fluorite-type AuIn2, uniaxial strain ε = -1.5% along [111] by HSE06 → theoretical bandgap energy 0.00 eV; vs lab value: unstrained AuIn2 (Fm-3m): band gap 0 eV (a metal, no gap)